Computed values

crystal	symmetry	method	remark	magnetic moment per atom [μB/atom]	measured
Ge2O9Ta2	#167	DFT (r2SCAN)	-	0.00	-
N5Sc4Ta	#12	DFT (r2SCAN)	-	0.00	-
VCoSb	F-43m	DFT (r2SCAN)	-	0.33	saturation moment per atom = 0.06 μB (C1_b half-Heusler)
Ca3Y2Te3Se2	R3m	r2SCAN+rVV10	-	0.00	-
half-Heusler GeIrNb	#216	DFT (r2SCAN)	-	0.00	-
BiHf4S3	#187	DFT (r2SCAN)	-	0.00	-
O18Pb5SnTi6	#99	hybrid DFT (HSE06)	-	0.00	-
Al3B11O33V8	#155	DFT (r2SCAN)	the magnetic order is undecided	0.29	-
B6GeNa	#64	DFT (r2SCAN)	-	0.00	-
Mg2O7Si2Sr	#15	DFT (r2SCAN)	-	0.00	-
AsGeMo	#8	hybrid DFT (HSE06)	-	0.00	-
TiMo2C2	R-3m	DFT (r2SCAN)	-	0.00	-
Ge7Si	#186	r2SCANh	-	0.00	-
Mg5Si3	I4/mcm	DFT (PBEsol)	-	0.00	-
Na2O5Si2	#14	DFT (r2SCAN)	-	0.00	-
AgInMg2S4	#65	DFT (r2SCAN)	-	0.00	-
AlGaRu	#107	DFT (r2SCAN)	-	0.00	-
As6Mg4Si3Te	#146	r2SCANh	-	0.00	-
MgTeSe	Pmn21	optB86b-vdW	-	0.00	-
MgTe	#129	optB86b-vdW	-	0.00	-
RuB2	R-3m	optB86b-vdW	-	0.00	-
KCuS	Cmcm	r2SCAN+rVV10	-	0.00	-
Al2GdO6Y	#31	DFT (r2SCAN)	the magnetic order is undecided	0.70	-
CrF3O3RbV	#62	r2SCAN+U	the magnetic order is undecided	0.33	-
Ca3Al2Ge3O12	C2	DFT (r2SCAN)	-	0.00	-
Zr4Zn	I4/mmm	DFT (r2SCAN)	-	0.00	-
As4BCuGeSi	#82	hybrid DFT (HSE06)	-	0.00	-
Ge3Li2Na3	#193	DFT (r2SCAN)	-	0.00	-
As3Ge4Ru3	#229	DFT (r2SCAN)	-	0.00	-
CdHgMg2S4	#121	DFT (r2SCAN)	-	0.00	-
Cu2HgSSe3Si	#8	DFT (r2SCAN)	-	0.00	-
Bi3Ge3LaS9Se3	#161	DFT (r2SCAN)	-	0.00	-